Computed values

| Crystal | System | Theory | Remark | Result |
|---|---|---|---|---|
| hydroxylated m-ZrO2(-111) with 4.5 bridging OH/nm² | reaction MoCl5 → MoCl4* + Cl* at a full inhibitor layer of trimethoxy(propyl)silane (bound by Si(nPr)(OMe)3 + H* → SiC5H13O2* + CH4O; 2.3 per nm²), cell footprint 1.33 nm², gas pressure set to 10 Pa | transition-state theory on optB88-vdW//r2SCAN+rVV10 | not checked against measurements; a higher saddle may lie on the way; from a constrained structure, not a true saddle; with estimated vibrations | k_B T² d ln k/dT for the reaction from the adsorbed state at 400 °C 2.84 eV; log10[k(400 °C)/s⁻¹] for the adsorbed precursor state reacting -8.9; log10 of the reaction probability per surface collision at 400 °C -22.3 |
| clean (0001) surface of ruthenium | reaction Hf(NEtMe)4 → C12H31HfN4* + H* (by C-H scission; Hf(NEtMe)4 = tetrakis(ethylmethylamido)hafnium) at a full inhibitor layer of butanal (bound by butanal → C4H7O* + ½ H2; 3.8 per nm²), cell footprint 1.57 nm², gas pressure set to 10 Pa | transition-state theory on rev-vdW-DF2//r2SCAN+rVV10 | not checked against measurements; an unconfirmed saddle; the inhibitors move aside, over an unknown barrier; with estimated vibrations | k_B T² d ln k/dT for the reaction from the adsorbed state at 250 °C 1.14 eV; log10[k(250 °C)/s⁻¹] for the adsorbed precursor state reacting -1.2; log10 of the back-reaction rate constant in s⁻¹ at 250 °C 9.9; log10 of the reaction probability per surface collision at 250 °C -16.2 |
| amorphous Si3N4, surface groups: 4.3 NH2/nm² + 4.3 NH/nm² | reaction N-H* + Hf(OiPr)4 → N-Hf(OiPr)3* + iPrOH (Hf(OiPr)4 = tetraisopropoxohafnium) at a full inhibitor layer of acetic acid (bound by AcOH + NH2* → C2H3O2* + NH3; 4.3 per nm²), cell footprint 1.16 nm², gas pressure set to 10 Pa | transition-state theory on HSE06-D3(BJ)//r2SCAN+rVV10 | not checked against measurements; crowded by its periodic images; its edge-sharing tetrahedra may be unusually reactive; one patch of a glass that a learned potential made; the slab has a lower form; with estimated vibrations | k_B T² d ln k/dT for the reaction from the adsorbed state at 250 °C 1.76 eV; log10[k(250 °C)/s⁻¹] for the adsorbed precursor state reacting -3.8 |
| amorphous SiO2 with 4.1 OH/nm² | reaction O-H* + ZrCl4 → O-ZrCl3* + HCl, cell footprint 1.45 nm², gas pressure set to 10 Pa | transition-state theory on ωB97M-V//r2SCAN+rVV10 | r2SCAN+rVV10 missed its lab check on sticking probabilities; one patch of a glass that a learned potential made; the slab has a lower form | k_B T² d ln k/dT for the reaction from the adsorbed state at 250 °C 0.61 eV; log10[k(250 °C)/s⁻¹] for the adsorbed precursor state reacting 6.7; log10 of the back-reaction rate constant in s⁻¹ at 250 °C 8.7; log10 of the reaction probability per surface collision at 250 °C 0.0 |
| amorphous HfO2 with 6.7 OH per nm² | reaction O-H* + Hf(OtBu)4 → O-Hf(OtBu)3* + tBuOH (Hf(OtBu)4 = tetrakis(tert-butoxo)hafnium) at a full inhibitor layer of bis(dimethylamino)dimethylsilane (bound by SiMe2(NMe2)2 + H* → SiC4H12N* + C2H7N; 1.7 per nm²), 1.19 nm² cell, gas at 10 Pa | transition-state theory on r2SCAN+rVV10 | not checked against measurements; a higher saddle may lie on the way; a surface atom is drawn up, over an unknown barrier; an unconfirmed saddle; crowded by its periodic images; one patch of a glass that a learned potential made; with estimated vibrations | k_B T² d ln k/dT for the reaction from the adsorbed state at 250 °C 1.75 eV; lg(A/s⁻¹) for the forward reaction of the adsorbed reactant, T = 250 °C 12.7; log10[k(250 °C)/s⁻¹] for the adsorbed precursor state reacting -4.1 |
| amorphous Al2O3 with 7.2 OH/nm² | reaction C5H9O2* + H2 → tBuCOOH + H* at a full inhibitor layer of pivalic acid (bound by tBuCOOH + OH* → C5H9O2* + H2O; 3.6 per nm²), cell footprint 1.11 nm², gas pressure set to 10 Pa | transition-state theory on rev-vdW-DF2//r2SCAN+rVV10 | r2SCAN+rVV10 missed its lab check on layers' densities and losses; a higher saddle may lie on the way; one patch of a glass that a learned potential made; the slab has a lower form | k_B T² d ln k/dT for the reaction from the adsorbed state at 250 °C 1.35 eV; log10[k(250 °C)/s⁻¹] for the adsorbed precursor state reacting -4.0; log10 of the back-reaction rate constant in s⁻¹ at 250 °C 10.8; log10 of the reaction probability per surface collision at 250 °C -17.2 |
| clean (110) surface of tungsten | reaction SiH2I2 → SiH2I* + I* at a full inhibitor layer of butanethiol (bound by BuSH → C4H9* + S* + ½ H2; 2.7 per nm²), cell footprint 1.48 nm², gas pressure set to 10 Pa | transition-state theory on r2SCAN+rVV10 | not checked against measurements; from a constrained structure, not a true saddle; the inhibitors move aside, over an unknown barrier; the top may be a constrained point on the way into the layer; with estimated vibrations | k_B T² d ln k/dT for the reaction from the adsorbed state at 400 °C 1.00 eV; lg(A/s⁻¹) for the forward reaction of the adsorbed reactant, T = 400 °C 12.2; log10[k(400 °C)/s⁻¹] for the adsorbed precursor state reacting 4.6; log10 of the reaction probability per surface collision at 400 °C -8.9 |
| a-WO3 with 4.1 OH/nm² (W native oxide model) | reaction OH* + Hacac → acac* + H2O (Hacac = acetylacetone (enol)), cell footprint 1.46 nm², gas pressure set to 10 Pa | transition-state theory on HSE06-D3(BJ)//r2SCAN+rVV10 | r2SCAN+rVV10 missed its lab check on sticking probabilities; one patch of a glass that a learned potential made; with estimated vibrations | k_B T² d ln k/dT for the reaction from the adsorbed state at 250 °C 1.28 eV; log10[k(250 °C)/s⁻¹] for the adsorbed precursor state reacting 0.7; log10 of the reaction probability per surface collision at 250 °C -9.1 |
| disordered RuO2 adlayer on Ru(0001) with surface OH coverage of 3.8 per nm² (model of native RuOx on Ru) | reaction O-H* + Hf(NMe2)4 → O-Hf(NMe2)3* + HNMe2 (Hf(NMe2)4 = tetrakis(dimethylamido)hafnium) at a full inhibitor layer of (dimethylamino)trimethylsilane (bound by SiMe3(NMe2) + H* → SiC3H9* + C2H7N; 2.5 per nm²), less one molecule per cell,, cell footprint 1.57 nm², gas pressure set to 10 Pa | transition-state theory on optB88-vdW//r2SCAN+rVV10 | not checked against measurements; from a constrained structure, not a true saddle; its electronic state is in doubt; one patch of a glass that a learned potential made; the top may be a constrained point on the way into the layer; with estimated vibrations | k_B T² d ln k/dT for the reaction from the adsorbed state at 250 °C 0.87 eV; log10[k(250 °C)/s⁻¹] for the adsorbed precursor state reacting 3.7; log10 of the back-reaction rate constant in s⁻¹ at 250 °C -7.1; log10 of the reaction probability per surface collision at 250 °C -4.4 |
| clean (100) surface of TiN | reaction Mo(PhEt)2 → C16H19Mo* + H* (by C-H scission, on the surface's metal atoms; Mo(PhEt)2 = bis(ethylbenzene)molybdenum) at a full inhibitor layer of 3-hexyne (bound by hexyne → C6H9* + ½ H2; 2.8 per nm²), less one molecule per cell,, cell footprint 1.78 nm², gas pressure set to 10 Pa | transition-state theory on r2SCAN+rVV10 | not checked against measurements; an unconfirmed saddle; with estimated vibrations | k_B T² d ln k/dT for the reaction from the adsorbed state at 250 °C 1.27 eV; lg(A/s⁻¹) for the forward reaction of the adsorbed reactant, T = 250 °C 12.8; log10[k(250 °C)/s⁻¹] for the adsorbed precursor state reacting 0.6 |
| hydrogen-terminated 4H-SiC(0001) surface with one H bonded to each topmost Si | reaction Mo(CO)6 → Mo(CO)5* + CO, cell footprint 0.98 nm², gas pressure set to 10 Pa | transition-state theory on rev-vdW-DF2//r2SCAN+rVV10 | this method missed its lab check on sticking probabilities; on the hexagonally stacked one of this polytype's two terraces; the saddle may be that of another motion | k_B T² d ln k/dT for the reaction from the adsorbed state at 250 °C 1.57 eV; log10[k(250 °C)/s⁻¹] for the adsorbed precursor state reacting -1.3; log10 of the back-reaction rate constant in s⁻¹ at 250 °C 7.1; log10 of the reaction probability per surface collision at 250 °C -16.1 |
| clean (111) surface of copper | reaction Ru(EtCp)2 → C14H17Ru* + H* (by C-H scission; Ru(EtCp)2 = bis(ethylcyclopentadienyl)ruthenium) at a full inhibitor layer of hexafluoroacetylacetone (enol) (bound by Hhfac → C5HO2F6* + ½ H2; 2.7 per nm²), cell footprint 1.48 nm², gas pressure set to 10 Pa | transition-state theory on rev-vdW-DF2//r2SCAN+rVV10 | not checked against measurements; the inhibitors move aside, over an unknown barrier; with estimated vibrations | k_B T² d ln k/dT for the reaction from the adsorbed state at 250 °C 1.43 eV; log10[k(250 °C)/s⁻¹] for the adsorbed precursor state reacting 0.1; log10 of the back-reaction rate constant in s⁻¹ at 250 °C 8.6; log10 of the reaction probability per surface collision at 250 °C -15.0 |
| clean (110) surface of molybdenum | reaction [C8H17S]* + MoCl5 → Cl* + [C8H17S]MoCl4* at a full inhibitor layer of 1-octanethiol (bound by OctSH → C8H17S* + ½ H2; 5.9 per nm²), less one molecule per cell,, cell footprint 1.54 nm², gas pressure set to 10 Pa | transition-state theory on optB88-vdW//r2SCAN+rVV10 | not checked against measurements; each molecule is taken to wait as the bound ion; from a constrained structure, not a true saddle; the adsorbed precursor is ionized, so this holds only at about one per cell; the rate leaves out the wait in a deeper state, so may be far too fast; the reference layer relaxed to a lower form; the top may be a constrained point on the way into the layer; with estimated vibrations | k_B T² d ln k/dT for the reaction from the adsorbed state at 400 °C 1.18 eV; log10[k(400 °C)/s⁻¹] for the adsorbed precursor state reacting 3.4 |
| Si(100)-(2×1), with one H on each dimer atom | reaction SiH3Me → SiH2Me* + H* (opening one of the surface's Si-Si bonds; SiH3Me = methylsilane), 1.18 nm² cell, gas at 10 Pa | transition-state theory on optB88-vdW//r2SCAN+rVV10 | r2SCAN+rVV10 missed its lab check on sticking probabilities | k_B T² d ln k/dT for the reaction from the adsorbed state at 250 °C 2.14 eV; log10[k(250 °C)/s⁻¹] for the adsorbed precursor state reacting -7.6; log10 of the back-reaction rate constant in s⁻¹ at 250 °C -7.4; log10 of the reaction probability per surface collision at 250 °C -20.5 |
| wz-CoO(0001) with 5.7 bridging OH nm⁻², as a model of the native oxide on cobalt | reaction [C4H9S]* + HfCl4 → Cl* + [C4H9S]HfCl3 at a full inhibitor layer of butanethiol (bound by BuSH + OH* → C4H9S* + H2O; 5.7 per nm²), cell footprint 1.40 nm², gas pressure set to 10 Pa | transition-state theory on r2SCAN+rVV10 | not checked against measurements; from a constrained structure, not a true saddle; with estimated vibrations | k_B T² d ln k/dT for the reaction from the adsorbed state at 250 °C 2.84 eV; lg(A/s⁻¹) for the forward reaction of the adsorbed reactant, T = 250 °C 11.7; log10[k(250 °C)/s⁻¹] for the adsorbed precursor state reacting -15.7; log10 of the reaction probability per surface collision at 250 °C -30.1 |